Calculations on one impact of a neutral 15 eV Ar atom on Cl-covered Si0.5Ge0.5(100)(2×1) (two Cl per dimer, one on each atom) (incident along the normal, aimed at a point 0.1 Å from the highest Si atom, on a line that passes 0.64 Å from Cl 1.9 Å above the top and 0.10 Å from Si at the top, slab at 0 K) with r2SCAN molecular dynamics (remark: one trajectory, not a mean) yield a greatest recoil energy of any of the slab's Cl atoms of 8.57 eV.